DFT results

| compound | system | method | remark | Bader charge on the reacting O atom in the transition state [e] | Bader charge on the reacting Ru atom in the transition state [e] | Bader charge on the reacting C atom in the transition state [e] |
|---|---|---|---|---|---|---|
| a-SiO2 (4.1 OH/nm²) | reaction Ru(tmm)(CO)3 → Ru(tmm)(CO)2* + CO (Ru(tmm)(CO)3 = tricarbonyl(trimethylenemethane)ruthenium) at a full inhibitor layer of 2,2,6,6-tetramethyl-3,5-heptanedione (enol) (bound by Hthd + OH* → C11H19O2* + H2O; 1.4 per nm²), 1.45 nm² cell | r2SCAN+rVV10 | an unconfirmed saddle; one patch of a glass that a learned potential made; the reference layer relaxed to a lower form; the slab has a lower form | -1.47 | 0.86 | 1.19 |